Calculated properties

At the HSE06 hybrid DFT level, the F_N defect near the interface of SiO2 with the polar faces of GaN (Ga-face GaN(0001)/SiO2, interface no. 1, 3.2 Å on the GaN side) (remark: one site in one model; shallow levels aren't counted) shows a preferred charge state in the p-type limit (Fermi level at the GaN VBM) of 2 e and a stable defect charge state at EF = EC of GaN of 0.00 e. According to HSE06 hybrid DFT, an N vacancy near the interface of Si3N4 on polar GaN surfaces (1.8 Å inside the a-Si3N4 layer, measured from interface 2 with the N-face (000-1) of GaN, site bonded to 3 Si atoms) (remark: one site in one model; shallow levels aren't counted) has a preferred charge state in the p-type limit (Fermi level at the GaN VBM) of 3 e and a stable defect charge state at EF = EC of GaN of -1 e.